InGaZnO4 (amorphous, low density, 5.24 g/cm³), Zn atom (neighbours O at 1.97, 1.98, 2.04 and 2.11 Å; H at 1.69 Å; nearest metal Zn at 2.93 Å; 1.69 Å from the defect) at interstitial H (charge 0; as H on metal; nearest metals Zn at 1.7 Å, In at 2.2 Å, Zn at 2.5 Å, Ga at 2.8 Å and In at 3.1 Å) by LAK on r2SCAN geometries (remark: a learned potential made the glass; the structure isn't a minimum in HSE06; the isotropic part lacks core polarization; this form is never the stable one in HSE06) → zinc-67 isotropic hyperfine constant -59.2 MHz, ⁶⁷Zn hyperfine coupling Axx (smallest-magnitude principal value) -37.3 MHz, principal value of A(⁶⁷Zn) with the second-largest magnitude -60.7 MHz, zinc-67 principal hyperfine parameter A of largest magnitude -79.8 MHz
gallium zinc oxide (amorphous, 1 Ga per 5 Zn), Zn atom (neighbours O at 1.93, 1.97, 2.03 and 2.08 Å; nearest metal Zn at 2.86 Å; 4.25 Å from the defect) at an O vacancy (charge +1; the missing O was bonded to 2 Ga and 1 Zn; nearest metals Ga at 1.6 Å, Ga at 1.9 Å, Zn at 2.2 Å, Zn at 3.0 Å and Zn at 3.4 Å) by LAK on r2SCAN geometries (remark: not checked against measurements; a learned potential made the glass; the structure isn't a minimum in HSE06; the isotropic part lacks core polarization; this form is never the stable one in HSE06) → zinc-67 isotropic hyperfine constant 6.1 MHz, ⁶⁷Zn hyperfine coupling Axx (smallest-magnitude principal value) 5.5 MHz, principal value of A(⁶⁷Zn) with the second-largest magnitude 5.6 MHz, zinc-67 principal hyperfine parameter A of largest magnitude 7.2 MHz
gallium zinc oxide (amorphous, 1 Ga per 1 Zn), Zn atom (neighbours O at 1.87, 1.92 and 1.97 Å; nearest metal Ga at 2.90 Å; 2.08 Å from the defect) at an O vacancy (charge +1; the missing O was bonded to 1 Ga and 2 Zn; nearest metals Ga at 1.8 Å, Zn at 2.1 Å, Zn at 2.2 Å, Ga at 2.9 Å and Ga at 3.3 Å) by r²SCAN (remark: not checked against measurements; a learned potential made the glass; the isotropic part lacks core polarization; this form is never the stable one in HSE06) → zinc-67 isotropic hyperfine constant 175 MHz, ⁶⁷Zn hyperfine coupling Axx (smallest-magnitude principal value) 165 MHz, principal value of A(⁶⁷Zn) with the second-largest magnitude 168 MHz, zinc-67 principal hyperfine parameter A of largest magnitude 191 MHz
gallium zinc oxide (amorphous, 1 Ga per 2 Zn), Zn atom (neighbours O at 1.95, 2.01, 2.06, 2.09 and 2.30 Å; nearest metal Zn at 2.81 Å; 7.2 Å from the defect) at an O vacancy holding one H (charge 0; as H on metal; the missing O was bonded to 4 Zn; nearest metals Zn at 1.7 Å, Zn at 2.0 Å, Zn at 2.3 Å, Zn at 2.7 Å and Zn at 3.2 Å) by LAK on r2SCAN geometries (remark: not checked against measurements; a learned potential made the glass; it may ionize in a larger cell; the isotropic part lacks core polarization; this form is never the stable one in HSE06) → zinc-67 isotropic hyperfine constant 13.4 MHz, ⁶⁷Zn hyperfine coupling Axx (smallest-magnitude principal value) 12.8 MHz, principal value of A(⁶⁷Zn) with the second-largest magnitude 13.0 MHz, zinc-67 principal hyperfine parameter A of largest magnitude 14.5 MHz